Simulation summary

Calculations on a neutral Ti-on-Nb antisite in TiNbSi4 in Amm2 (30-atom cell, from the pure elements) with LAK (remark: doubtful: it includes the strain energy of another functional's geometry) yield a formation energy of -0.4 eV. With rev-vdW-DF2, we obtain for a neutral Mg vacancy defect (Vac_Mg) (site 2 of 3) in magnesium tin oxide (MgSnO2) in Pm (pure-element reservoirs, 24-atom supercell) a formation energy of 4.6 eV. Calculations on a neutral Nb vacancy defect (Vac_Nb) in NbMoSSe3 in P3m1 (pure-element reservoirs, 24-atom supercell) with PBE+D2 (remark: doubtful: it includes the strain energy of another functional's geometry) yield a formation energy of 4.1 eV. Calculations on a neutral Co vacancy defect (Vac_Co) in cobalt nickel silicide (CoNiSi4) in P4/mmm (pure-element reservoirs, 24-atom supercell) with vdW-DF (remark: doubtful: it includes the strain energy of another functional's geometry) yield a formation energy of 2.4 eV. With PET-OMat-S (machine-learned potential), we obtain for a neutral Cd-on-Te antisite (next to 3 Cd and 1 Zn) in CdZnTe2 in R3m (28-atom cell, from the pure elements) a formation energy of 2.7 eV. With PET-MAD-S 1.6+D3(BJ) (machine-learned potential), we obtain for a neutral S vacancy defect (Vac_S) (next to 1 Cd and 3 Hg) in cadmium mercury zinc sulfide (Cd2HgZnS4) in P3m1 (pure-element reservoirs, 32-atom supercell) a formation energy of 1.7 eV. With PET-OMAD-S (machine-learned potential), we obtain for a neutral N vacancy in HfTaN2 in P-6m2 (36-atom cell, from the pure elements) a formation energy of 2.7 eV. Calculations on a neutral Zn vacancy defect (Vac_Zn) in wurtzite ZnS in P63mc (36-atom supercell, Zn-rich conditions) with DFT-PBEsol yield a formation energy of 4.1 eV. With DFT-PBEsol, we obtain for a neutral C vacancy defect (Vac_C) in Al2CTe in R3m (pure-element reservoirs, 28-atom supercell) a formation energy of 0.8 eV. Calculations on a neutral Pt vacancy defect (Vac_Pt) in half-Heusler MgPtSb in F-43m (pure-element reservoirs, 24-atom supercell) with vdW-DF (remark: doubtful: it includes the strain energy of another functional's geometry) yield a formation energy of 1.6 eV. With DFT (LDA), we obtain for a neutral Mo vacancy defect (Vac_Mo) in a sheet of molybdenum selenide (MoSe2) (36-atom supercell, Se-rich conditions) (remark: doubtful: it includes the strain energy of another functional's geometry) a formation energy of 4.2 eV. Calculations on a neutral O vacancy defect (Vac_O) (next to 3 Mg and 3 Zn) in magnesium zinc oxide (Mg2ZnO3) in P21/m (pure-element reservoirs, 24-atom supercell) with MACE-MPA-0 (machine-learned potential) yield a formation energy of 5.5 eV. Calculations on a neutral Rb antisite on the Cs site (Rb_Cs) (site 2 of 2) in cesium rubidium chloride (Cs3RbCl4) in Cmmm (pure-element reservoirs, 32-atom supercell) with PBE+rVV10L (remark: doubtful: it includes the strain energy of another functional's geometry) yield a formation energy of 0.2 eV. Calculations on a neutral native N interstitial (N_i) in GeSi5N8 in Pm (pure-element reservoirs, 28-atom supercell) with DFT-PBEsol (remark: doubtful: it includes the strain energy of another functional's geometry) yield a formation energy of 4.9 eV. With DFT-r2SCAN, we obtain for a neutral Al vacancy defect (Vac_Al) in GaAlNP in Pmm2 (pure-element reservoirs, 32-atom supercell) a formation energy of 4.2 eV. With PW91, we obtain for a neutral Li vacancy defect (Vac_Li) in antifluorite Li2O (48-atom supercell, Li-rich conditions) (remark: doubtful: it includes the strain energy of another functional's geometry) a formation energy of 3.6 eV. Calculations on a neutral Ge vacancy in Ge3Si3N8 in R3 (28-atom cell, from the pure elements) with SevenNet-0 (machine-learned potential) yield a formation energy of 8.1 eV. Calculations on a neutral H interstitial in cubic Ag2O in Pn-3m (24-atom cell, O-rich) with PBE+D4 (remark: doubtful: it includes the strain energy of another functional's geometry) yield a formation energy of -0.2 eV. Calculations on a neutral N vacancy defect (Vac_N) in molybdenum nitride (MoN) in P63/mmc (32-atom supercell, Mo-rich conditions) with PET-OMAD-S (machine-learned potential) yield a formation energy of 0.4 eV. Calculations on a neutral Zr vacancy in ZrRuO4 in Cmmm (24-atom cell, from the pure elements) with DFT-PBEsol (remark: doubtful: it includes the strain energy of another functional's geometry) yield a formation energy of 10.3 eV. Calculations on a neutral S interstitial in Sn4S5Se3 in P1 (24-atom cell, from the pure elements) with r2SCAN+rVV10 (remark: doubtful: it includes the strain energy of another functional's geometry) yield a formation energy of 2.0 eV. With DFT-PBE, we obtain for a neutral Sc vacancy defect (Vac_Sc) (next to 3 Se and 3 Te) in a sheet of BiSc3Se2Te3S (pure-element reservoirs, 20-atom supercell) (remark: doubtful: the cell, or its vacuum, may be too small for this result) a formation energy of 4.0 eV. Calculations on a neutral Ba-on-K antisite (next to 3 Ba, 7 K and 4 Rb) in Rb2K3Ba3 in Pmma (32-atom cell, from the pure elements) with DFT-PBEsol yield a formation energy of 0.3 eV. Calculations on a neutral Nb-on-Ta antisite (site 2 of 2) in TaNbN2 in Pmm2 (24-atom cell, from the pure elements) with DFT-r2SCAN (remark: doubtful: it includes the strain energy of another functional's geometry) yield a formation energy of -0.1 eV.